Calculated properties

Task: estimate the HSE06+BSE result for a 2D form of BaSeS (Cmcm, #63) (layer number N = 1).
Answer: binding energy E_bind of the lowest momentum-direct exciton 1.101 eV and energy of the first bright exciton 2.132 eV

Task: estimate the GGA-PBEsol result for a (100)-oriented surface of WCo₃ (Pmmn, #59) (8.1 Å thin film).
Answer: mean density of states in a window of roughly ±0.2 eV centred on E_F 1.058 states/eV per atom, degree of spin polarisation around E_F -44.59 % and highest spin moment of any atom 0.925 μ_B

Task: estimate the MACE-MPA-0 (machine-learned potential) result for the neutral V_O defect (site 3 of 3) in Y₂ZrO₅ (C2/c, #15) (32-atom cell, μ_i = μ_i(pure element)).
Answer: formation energy 6.4 eV

Q: What does GGA-PBEsol give for VMnGa (I4mm, #107)?
A: The mean density of states in a window of roughly ±0.2 eV centred on E_F is 1.046 states/eV per atom, the average electron speed at the Fermi level is 2.089 10⁵ m/s, the G_Hill is 93.41 GPa, the Young's modulus (Voigt–Reuss–Hill average) is 242.5 GPa, the C11 is 317.4 GPa and the C12 is 154.9 GPa.

Q: What does GGA-PBEsol give for W substituting for In (6-fold site) in In3S4 (I41/amd) (1 in 12)?
A: The a-axis lattice constant is 7.698 angstrom, the lattice parameter c is 10.95 angstrom, the ⟨d_NN⟩ (dopant site, 6-fold coordination) is 2.399 angstrom and the volume change per atom is -2.108 %.

Task: estimate the GGA-PBEsol result for Cu₄Zn₂Si₂Te₇Se (P1, #1).
Answer: average volume per atom 25 Å³ per atom

Task: estimate the HSE result for CoNi₆Ge (P-6m2, #187) (intermediate pair) (remark: doubtful: it includes the strain energy of another functional's geometry).
Answer: E(pair) − E(isolated defects) 0.419 eV

Q: What does r²SCAN give for Cl substituting for C (site 4 of 8) in Hf5Ti3C8 (Cm) (1 in 24)?
A: The a-axis lattice constant is 5.603 angstrom, the lattice parameter b is 3.234 angstrom, the lattice parameter c is 21.01 angstrom, the ⟨d_NN⟩ (dopant site, 6-fold coordination) is 2.523 angstrom and the volume change per atom is 1.882 %.